- rutile magnesium fluoride, Cl(F): r²SCAN with HSE06 band edges unpaired electron number in the q = +3 state 1, unpaired electron number in the q = +2 state 0.00, unpaired electron number in the q = +1 state 1, unpaired electron number in the q = 0 state 0.00
- scandium(III) telluride in Fddd, (001) surface, ScTe2 termination above Sc2Te2: r²SCAN+rVV10 surface energy 0.51 J m-2
- α-calcium fluoride, Na(Ca): r²SCAN with HSE06 band edges (remark: further charges may be stable) PL band width W(300 K) for electron capture by the 0 state 1.05 eV
- InAsSe3 in C2/m, Mg(In): DD-RSH-CAM (remark: further charges may be stable) (0/-) CTL above the VBM 0.38 eV, (0/-) CTL below the CBM 0.83 eV
- IGZO in P2/m, Al(Ga)–Sn(Ga) complex, an ordered alloy: hybrid DFT (HSE06) (remark: shallow levels aren't counted) stable charge state for all Fermi levels in the gap 1 e
- IrPS in P213, H(i): DD-RSH-CAM (+/-) CTL above the VBM 1.73 eV, (+/-) CTL below the CBM 0.79 eV
- Sr3B2S6 in C2/c, (10-1) surface, ending in S over Sr: DFT (r2SCAN) surface energy 0.38 J m-2
- monoclinic perovskite bismuth scandate, (110) surface, half a layer of Sc termination above O, from the bulk band edges: hybrid DFT (HSE06) ionisation energy 5.82 eV
- zinc-blende GaAs in F-43m, As on Ga's site next to Zn on Ga's site: DFT (r2SCAN) (+/0) CTL above the VBM 0.47 eV, (0/-) CTL above the VBM 0.86 eV
- BiIn3Te6 in P21/m, In(i), in the growth that favours it most: r²SCAN+rVV10 with HSE06 band edges formation energy ΔE_f with the Fermi level at the center of the bandgap 1.11 eV
- CaRu2GeP in I4mm, (101) surface, ending in Ca over Ru: DFT (r2SCAN) electron work function 2.75 eV
- half-Heusler titanium cobalt antimonide, (110) surface, TiCoSb termination above TiCoSb, from the bulk band edges: DFT (r2SCAN) EA 3.37 eV
- Cr3Al in Pm-3n, (111) surface, ending in half a plane of Al over 3 Cr: DFT (r2SCAN) mean of the two principal surface stresses (tension positive) 0.6 N/m
- CsNbB2O6 in Pmn21, (110) surface, half a layer of O termination above B, half a layer of O and O, from the bulk band edges: DFT (r2SCAN) EA 2.25 eV
- CuNi2Te3 in P21/m: r²SCAN+rVV10 calculated monolayer bandgap E_g 0.00 eV
- m-hafnia, Al(Hf)–Al(Hf) complex: hybrid DFT (HSE06) binding energy E_b (Fermi level in the middle of the gap, energy cost of separating the pair) -0.02 eV, binding energy E_b (Fermi level at the conduction band minimum, energy cost of separating the pair) -0.02 eV, binding energy E_b (neutral pair from neutral constituents, energy cost of separating the pair) 1.85 eV
- ordered MgTe0.2Se0.8 in I-4m2, (001) surface, half a layer of Mg termination above Se, Mg, Se, Mg, Se, Mg and Se, from the bulk band edges: r²SCAN+rVV10 EA 3.03 eV
- double perovskite Sr2GdRuO6, (010) surface, O termination above O and Sr, from the bulk band edges: hybrid DFT (HSE06) EA 4.06 eV
- Cu2MgO4 in I41/a, N(O), in equilibrium with the phases into which the crystal would decompose: r²SCAN with HSE06 band edges formation energy ΔE_f with the Fermi level at the center of the bandgap 4.37 eV
- PtGeS4 in C2/m: r²SCAN+rVV10 electron affinity (EA) of a single layer 4.97 eV, layer thickness z_max − z_min from atomic coordinates 2.69 Å, interlayer spacing in the crystal 5.63 Å, d_min (interlayer, atom to atom) 3.57 Å
- GeP2 in Pbam, Si on P's site, site 4h at 0.11 0.61 0.5: r²SCAN+rVV10 with HSE06 band edges ZPL of the conduction-band-to-defect transition (initial charge state 0) 0.85 eV, reorganization energy for electron capture by the q = 0 defect 0.27 eV, mean energy of the phonons coupled to electron capture by a center of charge 0 27 meV, lower-bound estimate of the Huang–Rhys parameter S for electron trapping in charge state 0 9.8, classical barrier for nonradiative electron capture in the 0 charge state 0.32 eV, luminescence peak if a centre of charge 0 captures an electron radiatively 0.59 eV
- cuprite (copper(I) oxide), N(O): hybrid DFT (HSE06) (remark: shallow levels aren't counted) upper limit of the stable charge-state range 1 e, minimum stable defect charge q -1 e
- AgBi3O6 in P2/m, (10-1) surface, half a layer of Bi termination above 2 O, from the bulk band edges: hybrid DFT (HSE06) EA 4.52 eV
- CuGa3As2Se2 in P-4m2, (001) surface, ending in half a plane of Cu over Se: DFT (r2SCAN) calculated band gap at the surface 0.30 eV